With r²SCAN, we obtain for Ge1 Pd1 Pt2 in Fmmm, No. 69 an electronic density of states near the Fermi level (within about 0.4 eV) of 0.326 states/eV per atom. With r²SCAN, we obtain for Ag2 Al1 Cu2 Ti1 in Amm2, No. 38 an electronic density of states near the Fermi level (within about 0.4 eV) of 0.363 states/eV per atom and an energy relative to the composition-weighted average of TiCu4Al and TiAg4Al in their Cmmm forms of 38.17 meV/atom. Calculations on NbWCo6 in P-6m2 with HISS yield an electronic density of states near the Fermi level (within about 0.4 eV) of 0.410 states/eV per atom. Calculations on an O substitutional on C (OC) (site 2 of 3) in C5 Ti4 W4 in R3m, No. 160 (1-in-10 replacement) with r²SCAN yield an electronic density of states near the Fermi level (within about 0.4 eV) of 0.480 states/eV per atom. With rVV10, we obtain for a neutral Sb antisite on the Se site (SbSe) (site 1 of 2) in Ge3 Sb2 Se2 Te4 in Cm, No. 8 (calculated in a cell of 33 atoms) (remark: doubtful: it relaxed to a cell whose proportions differ from the given one's by over 8%) an electronic density of states near the Fermi level (within about 0.4 eV) of 0.203 states/eV per atom. With GGA-PBEsol, we obtain for a Ga substitutional on Al (GaAl) (site 1 of 6) in Al6 Cu1 Ni3 in P3m1, No. 156 (x_Ga = 16.7%) an electronic density of states near the Fermi level (within about 0.4 eV) of 0.228 states/eV per atom. With GGA-PBEsol, we obtain for a Mn substitutional on Sn (MnSn) in Ag1 Cu2 Se4 Sn1 in I-42m, No. 121 (1-in-4 replacement) an electronic density of states near the Fermi level (within about 0.4 eV) of 0.514 states/eV per atom, a spin polarisation near the Fermi level of 5.81 %, a net spin magnetisation per cell of 2.196 μ_B and a maximum atom-resolved spin moment of 2.872 μ_B. Calculations on a neutral Ni antisite on the Al site (NiAl) in Al1 Cu2 Ni3 in P-3, No. 147 (calculated in a cell of 36 atoms) with r²SCAN yield an electronic density of states near the Fermi level (within about 0.4 eV) of 0.713 states/eV per atom, a spin polarisation near the Fermi level of -43.23 %, a net spin magnetisation per cell of 6.121 μ_B and a maximum atom-resolved spin moment of 0.851 μ_B. Calculations on Ir3 Mg2 Zr1 in Cmmm, No. 65 with r2SCAN+SOC yield an electronic density of states near the Fermi level (within about 0.4 eV) of 0.280 states/eV per atom. Calculations on an I substitutional on S (IS) (site 4 of 4) in 6R-TaS2 in R3m, No. 160 (1-in-16 replacement) with r2SCAN+D3(BJ) yield an electronic density of states near the Fermi level (within about 0.4 eV) of 0.528 states/eV per atom. With r2SCAN+rVV10, we obtain for a Zn substitutional on Al (ZnAl) in Al1 Ba1 Pd1 Sr1 in R3m, No. 160 (1-in-7 replacement) an electronic density of states near the Fermi level (within about 0.4 eV) of 0.841 states/eV per atom. With r²SCAN, we obtain for Ge7 Sn5 in P2, No. 3 an electronic density of states near the Fermi level (within about 0.4 eV) of 0.061 states/eV per atom. With r²SCAN, we obtain for Bi1 La2 Sb1 Sc2 in I4mm, No. 107 an electronic density of states near the Fermi level (within about 0.4 eV) of 1.267 states/eV per atom, a modulus of rigidity (Hill average) of 32.95 GPa, a Young's modulus E in the Hill approximation of 84.18 GPa, an elastic stiffness constant C11 of 97.41 GPa, an elastic stiffness constant C12 of 47.83 GPa and an elastic stiffness constant C13 of 39.63 GPa. Calculations on Al substituting for Ga in SrMnGa2Ge in P2/m (1 in 12) with GGA-PBEsol yield an electronic density of states near the Fermi level (within about 0.4 eV) of 0.490 states/eV per atom, a net spin magnetisation per cell of 0.001 μ_B and a maximum atom-resolved spin moment of 0.000 μ_B. Calculations on a Mo substitutional on Al (Mo_Al) in V2AlC MAX phase (1-in-8 replacement) with OFR2 yield an electronic density of states near the Fermi level (within about 0.4 eV) of 0.576 states/eV per atom. Calculations on Ru2CuAl3 in P4/mmm with HSEsol yield an electronic density of states near the Fermi level (within about 0.4 eV) of 0.216 states/eV per atom. Calculations on a neutral C interstitial (C_i) in Al8 Fe4 Lu1 in I4/mmm, No. 139 (calculated in a cell of 26 atoms) with HSE yield an electronic density of states near the Fermi level (within about 0.4 eV) of 0.310 states/eV per atom, a spin polarisation near the Fermi level of -22.21 %, a net spin magnetisation per cell of 15.93 μ_B and a maximum atom-resolved spin moment of 2.514 μ_B. Calculations on Ge1 Ni2 in P6_3/mmc, No. 194 with r2SCAN+rVV10 yield an electronic density of states near the Fermi level (within about 0.4 eV) of 0.541 states/eV per atom. With HISS, we obtain for B1 Ru1 Ta1 in Pmma, No. 51 (remark: doubtful: the cell's symmetry or starting geometry may have kept it from a lower structure) an electronic density of states near the Fermi level (within about 0.4 eV) of 0.331 states/eV per atom. With HSE, we obtain for Ge2 Hf2 V1 in P4/mbm, No. 127 an electronic density of states near the Fermi level (within about 0.4 eV) of 0.405 states/eV per atom, an elastic stiffness constant C11 of -175.9 GPa, an elastic stiffness constant C12 of 558.0 GPa, an elastic stiffness constant C13 of 102.1 GPa, an elastic stiffness constant C33 of 256.3 GPa and an elastic stiffness constant C44 of 126.2 GPa. With GGA-PBEsol, we obtain for a neutral Ba monovacancy (VBa) in Ba1 In1 Zn1 in C2/m, No. 12 (calculated in a cell of 24 atoms) an electronic density of states near the Fermi level (within about 0.4 eV) of 0.660 states/eV per atom. With HSEsol, we obtain for Ag1 Cu2 Ga1 S4 in Pmn2_1, No. 31 an electronic density of states near the Fermi level (within about 0.4 eV) of 0.511 states/eV per atom. With r²SCAN, we obtain for Al2 Sc1 Y1 in P4/mmm, No. 123 an electronic density of states near the Fermi level (within about 0.4 eV) of 0.441 states/eV per atom, a modulus of rigidity (Hill average) of 40.08 GPa, a Young's modulus E in the Hill approximation of 101.4 GPa, an energy relative to the composition-weighted average of YAl and ScAl in their Pm-3m forms of 38.21 meV/atom, a Hill-averaged Poisson ratio of 0.265 and a longitudinal wave velocity of the polycrystalline aggregate of 5.857 km s⁻¹. With OFR2, we obtain for a Ti substitutional on Zr (TiZr) in Ru7 Si6 Zr4 in Im-3m, No. 229 (1-in-8 replacement) an electronic density of states near the Fermi level (within about 0.4 eV) of 0.647 states/eV per atom. With LAK, we obtain for a neutral Ga monovacancy (VGa) in Ag1 Al5 Ga1 in P4/mmm, No. 123 (calculated in a cell of 28 atoms) an electronic density of states near the Fermi level (within about 0.4 eV) of 0.399 states/eV per atom. Calculations on a neutral native S interstitial (S_i) in Al1 S1 Zr3 in Cmcm, No. 63 (calculated in a cell of 30 atoms) with GGA-PBEsol yield an electronic density of states near the Fermi level (within about 0.4 eV) of 0.624 states/eV per atom. With r2SCAN+rVV10, we obtain for a neutral Ni vacancy in ScRuNiSi2 in I-4m2 (25-atom cell) an electronic density of states near the Fermi level (within about 0.4 eV) of 0.481 states/eV per atom. Calculations on a neutral Nb vacancy in NbSiC2 in Pmn21 (32-atom cell) with GGA-PBEsol yield an electronic density of states near the Fermi level (within about 0.4 eV) of 0.281 states/eV per atom. Calculations on a neutral Zn monovacancy (VZn) in Fe1 Ga2 Ir4 Zn1 in P4/mmm, No. 123 (calculated in a cell of 32 atoms) with GGA-PBEsol yield an electronic density of states near the Fermi level (within about 0.4 eV) of 0.426 states/eV per atom, a spin polarisation near the Fermi level of 9.97 %, a net spin magnetisation per cell of 16.29 μ_B and a maximum atom-resolved spin moment of 3.154 μ_B. Calculations on a La substitutional on Ta (LaTa) in 2H-TaSe2 (1-in-8 replacement) with r²SCAN (remark: doubtful: the cells may differ in a second way, such as a distortion that only some of them made, so their differences needn't come from the stated change) yield an electronic density of states near the Fermi level (within about 0.4 eV) of 0.449 states/eV per atom. With HSE12, we obtain for a P substitutional on C (PC) (site 2 of 8) in C8 Hf3 Nb1 Ta4 in Cm, No. 8 (1-in-24 replacement) an electronic density of states near the Fermi level (within about 0.4 eV) of 0.222 states/eV per atom. With optPBE-vdW, we obtain for Fe3Si in Fm-3m an electronic density of states near the Fermi level (within about 0.4 eV) of 0.912 states/eV per atom, a spin polarisation near the Fermi level of 7.43 % and a maximum atom-resolved spin moment of 2.503 μ_B. As measured, it has an ordered moment of 2.23 μB (DO3, for Fe, D site, 8 nearest Fe neighbours, neutron diffraction).